DFT results

crystal & symmetry & case & functional & remark & result \\
\hline
OsSi & Pm-3m, cubic & interstitial Si, in an open site, not as a dumbbell, lowest such form found & PBEsol + dilute-defect thermodynamics & not checked against measurements; uses lower magnetic states in which it wasn't relaxed & apparent activation energy of defect formation at 300 °C in the perfectly stoichiometric compound 6.74 eV; apparent defect formation energy at 300 °C, 0.2 at.% excess Os 7.93 eV; apparent defect formation energy at 300 °C, 0.2 at.% excess Si 5.55 eV \\
D513 Ni2Al3(11-20) with one adsorbed N atom per cell & - & 135 Å² surface cell & r2SCAN & - & mean length of the Al–N bonds joining the added atoms to the substrate 1.93 Å; mean length of the Ni–N bonds joining the added atoms to the substrate 1.85 Å \\
Ga dangling bond (backed by three N) with Si in place of the Ga near the interface of SiO2 on the polar faces of GaN & - & 0.6 Å into the GaN from interface 1, the Ga face, (0001), of GaN against SiO2 & HSE06 & one site in one model & total spin moment in charge state +2 0.00 μ_B; minimum bond length at the Si atom (Si–N bond), charge state +2 1.691 Å; intrinsic atomic orbital (IAO) partial charge of Si in charge state +2 1.49 e \\
initially clean Ni(100) after adsorption of 25.0 H atoms per nm² & - & 0.96 nm² cell & r2SCAN+rVV10 & a rebuilt layer, which a real surface needn't reach; from a provisional projection; its electronic state is in doubt & bond-averaged H-Ni ICOHP for added H atoms with Ni coordination number 3 -1.62 eV; avg. H-Ni bond order from ICOBI, added H on 3 Ni 0.22 \\
thermal ALD of TiSi2 on Si-terminated C54-TiSi2(111) from Ti(N(CH3)2)2Cl2, then SiHCl3, then H2 & - & doses: 10 Pa for 2 s then 100 Pa for 10 s then 100 Pa for 10 s, with 5 s purges & a mean-field microkinetic model on rev-vdW-DF2 (worse than guessing on published processes) & this model missed its lab check; growth from the precursor alone may be false; the model has no sink for the precursor's carbon, so any that stays limits growth; saturation is unsure, as dense layers rebuild the surface; no growth of TiSi2, with solid C favoured; that may be false, as this functional puts deposition too far uphill & net growth per cycle of silicon at a deposition temperature of 100 °C 0.00 atoms/nm²; net growth per cycle of titanium at a deposition temperature of 100 °C 0.00 atoms/nm² \\
SiH2I2 on Si-terminated tetragonal WSi2(112) & - & - & optB88-vdW//rev-vdW-DF2 & the same calculation in rev-vdW-DF2 missed its lab check on binding energies & ΔG_ads (harmonic approximation, 200 °C, 10 Pa) 0.59 eV; ΔG_ads (harmonic approximation, 300 °C, 10 Pa) 0.84 eV; ΔG_ads (harmonic approximation, 400 °C, 10 Pa) 1.09 eV \\
monoclinic HfO2 & - & S interstitial migration, path: the lowest for long-range travel within one plane, charge +2 & PBEsol & not checked against measurements & migration barrier 2.62 eV \\
Mo(110) with 3.6 F per nm² on its terrace & - & etch step *MoOF3 + *F → MoOF4(g) (the Mo is an adatom, and takes F from the terrace), 1.12 nm² cell & RPBE//r2SCAN+rVV10 & not checked against measurements & ΔE_reaction (product adsorbed, most stable form found) 0.41 eV \\
m-O2Zr & - & F-for-O substitution adjacent to a vacant O site, charge 0, spin 1/2, on the O site with 4 Zr at a mean 2.21 Å and the O site with 3 Zr at a mean 2.09 Å, about C1 symmetry, nucleus: Zr with 5 O at 2.11 to 2.23 Å and 1 F at 2.23 Å, with the most spin & HSE06 & hardly checked against measurements for such a metal; the orbital term is left out, and may be large; the isotropic part lacks core polarization & Zr-91 spin-dipolar hyperfine constant A_dip (A∥ = A_iso + 2A_dip) -11.4 MHz \\
wurtzite Al0.75Sc0.25N with Mg on 4.17% of the cation sites and Si on 4.17% of the cation sites & - & stress-free, one quasi-random Al32Sc12Si2Mg2N48 cell & LDA & - & static dielectric constant perpendicular to c at fixed strain 9.48; static dielectric constant along c at fixed strain 12.79 \\
bare (0001) face of ruthenium & - & reaction AlMe3 → AlMe2* + Me* (AlMe3 = trimethylaluminium) at a full inhibitor layer of butanethiol (bound by BuSH → C4H9S* + ½ H2; 5.7 per nm²), 1.57 nm² cell & optB88-vdW//r2SCAN+rVV10 & not checked against measurements; the inhibitors move aside, over an unknown barrier; the top may be a constrained point on the way into the layer & transition-state level, with the zero of energy at the separated reactants 1.54 eV \\
gas-phase reaction Zr(OiPr)4 → ZrH(OiPr)3 + Me2CO & - & - & ωB97M(2)//PBE0-D3(BJ) & not checked against measurements & ΔH_298K for the reaction 216.6 kJ mol⁻¹ \\